Calculated properties

Task: estimate the PBEsol on r²SCAN+rVV10 geometries result for a slab model of the antipolar orthorhombic Pbca Hf$_{0.5}$Zr$_{0.5}$O$_{2}$ (100) surface (free-standing, 6 cation layers) (indices in the a, b, c = 10.0, 5.2, 5.1 Å setting, Hf/Zr alternating plane by plane, after adsorption of 3 H$_{2}$O per side per 27 Å² cell) (remark: the same calculation in r2SCAN+rVV10 missed its lab check).
Answer: surface energy (mean of both faces, relative to the crystal and free H2O at 0 K) -0.55 J/m2 and energy change from the bare film (per H2O taken up, negative if favorable) -1.311 eV

Q: What does HSE06 on r²SCAN+rVV10 geometries give for an M-phase (P21/c) HfO$_{2}$ (111) film with 4 layers of metal ions and vacuum on both sides (pristine surface) (remark: not checked against measurements)?
A: The surface energy (mean of both faces) is 1.35 J/m2, the energy relative to the bulk monoclinic (P21/c) phase is 512.2 meV per cation and the magnitude of the difference between its faces' vacuum levels is 0.00 eV.

Task: estimate the one-shot HSE06 on r²SCAN+rVV10 orbitals and geometries result for a slab model of the antipolar orthorhombic Pbca ZrO$_{2}$ (011) surface (free-standing, 8 cation layers) (indices in the a, b, c = 10.1, 5.3, 5.1 Å setting, adsorbate-free) (remark: not checked against measurements).
Answer: surface energy (mean of both faces) 1.61 J/m2, energy relative to the bulk monoclinic (P21/c) phase 518.7 meV per cation and energy of the crystal that it was cut from relative to the bulk monoclinic (P21/c) phase 54.5 meV per cation

Task: estimate the LDA on r²SCAN+rVV10 geometries result for an unsupported (112) thin film of I41/amd anatase TiO$_{2}$ with a thickness of 6 metal-atom layers (HF uptake: 3 per 29 Å² per face) (remark: not checked against measurements).
Answer: surface energy (mean of both faces, relative to the crystal and free HF at 0 K) -1.30 J/m2 and energy change from the bare film (per HF taken up, negative if favorable) -1.450 eV